DFT results

r²SCAN run on Lu2Zn17 [R-3m] finished: formation energy from the elements = -0.24 eV per atom
r²SCAN run on Cs2F6GaSc [Pm, monoclinic] finished: formation energy from the elements = -3.26 eV per atom
r2SCAN+rVV10 run on Ag2BiTeI3 [Pm] finished: formation energy from the elements = -0.32 eV per atom
r2SCAN+rVV10 run on Cs2PdO2 [Immm] finished: formation energy from the elements = -1.13 eV per atom
r2SCAN+rVV10 run on Ca2Se6Th [I4_1/amd, tetragonal], spin-restricted finished: formation energy from the elements = -1.56 eV per atom
r²SCAN run on B3MnTc2 [Cmcm, orthorhombic] finished: formation energy from the elements = -0.43 eV per atom
r²SCAN run on Co2Fe4IrNi [P4mm, tetragonal] finished: formation energy from the elements = -0.14 eV per atom
r2SCAN+rVV10 run on Br2ClCrCs [Pbcn, orthorhombic] finished: formation energy from the elements = -1.61 eV per atom
r2SCAN+U run on Co3F10 [P-1, triclinic] finished: formation energy from the elements = -1.94 eV per atom
rev-vdW-DF2 run on PdTaNbS6 [Cm] finished: formation energy from the elements = -0.88 eV per atom
r2SCAN+U run on AsCrO3 [R-3, rhombohedral] finished: formation energy from the elements = -1.87 eV per atom
r²SCAN run on H2Mg [Pmmm, orthorhombic] finished: formation energy from the elements = -0.10 eV per atom [lab value: H2Mg (rutile, P42/mnm): formation enthalpy -75.3 kJ/mol]
HSE06 run on AlCu2InS4 [I-4, tetragonal] finished: formation energy from the elements = -0.81 eV per atom
PBE run on FeNi [Pm-3m, cubic] finished: formation energy from the elements = 0.08 eV per atom
HSE06 run on Ba2CdAs2 [Cmc21] finished: formation energy from the elements = -1.09 eV per atom
PBE run on CaI2 [P-3m1, trigonal] finished: formation energy from the elements = -1.65 eV per atom [lab value: formation enthalpy -536.8 kJ/mol (298.15 K)]
r²SCAN run on BrCr2Se2 [Pnma, orthorhombic] finished: formation energy from the elements = -0.86 eV per atom
r²SCAN run on AsRhSb [P2_1/c, monoclinic] finished: formation energy from the elements = -0.56 eV per atom
r²SCAN run on Ca2HgSi [Fm-3m, cubic] finished: formation energy from the elements = -0.53 eV per atom
rev-vdW-DF2 run on Ba2Li2N3Y [P3m1, trigonal] finished: formation energy from the elements = -0.80 eV per atom
r2SCAN+rVV10 run on Cu2TcO3 [C2/m] finished: formation energy from the elements = -1.00 eV per atom
r²SCAN run on CrP2Si [C2, monoclinic] finished: formation energy from the elements = -0.22 eV per atom
HSE06 run on Ba2F6OTi [Cc, monoclinic] finished: formation energy from the elements = -3.84 eV per atom
r2SCAN+rVV10 run on Bi-II finished: formation energy from the elements = 0.07 eV per atom